Crystal  System  Theory  Remark  Result
free-standing (010) slab of polar orthorhombic (Pca21) HfO2 with 6 cation layers  bulk P along [001], NH-substituted surfaces (2 O replaced per 26 Å² on each)  one-shot HSE06 on r²SCAN+rVV10 orbitals and geometries  not checked against measurements; sensitive to the arrangement of H; the k-mesh can miss a band edge  electron affinity from the bulk CBM, averaged over both surfaces 0.45 eV
substrate-free Hf0.5Zr0.5O2 film 8 cation layers thick, cut parallel to the (011) plane of the monoclinic P21/c crystal  ordered in alternate Hf and Zr planes, 2×1 simulation cell, zero adsorbate coverage  one-shot HSE06 on r²SCAN+rVV10 orbitals and geometries  not checked against measurements; the k-mesh can miss a band edge  electron affinity from the bulk CBM, averaged over both surfaces 1.60 eV
a free-standing (001) film of 10 cation layers cut from rutile (P42/mnm) TiO2  in-plane lattice relaxed, with areas as cut, bare  one-shot HSE06 on r²SCAN+rVV10 orbitals and geometries  not checked against measurements; one-shot gaps come out too wide in this compound; the k-mesh can miss a band edge  electron affinity E_vac − E_C (avg. of both sides) 2.83 eV; calculated band gap (counting any surface states) 4.2 eV
a free-standing (100) film of 6 cation layers cut from antipolar orthorhombic (Pbca) ZrO2  indexed on a 10.1 × 5.3 × 5.1 Å cell, with 1 × (O replaced by NH) on each face per 27 Å² cell  r²SCAN+rVV10  not checked against measurements; sensitive to the arrangement of H; the k-mesh can miss a band edge  electron affinity from the bulk CBM, averaged over both surfaces 2.58 eV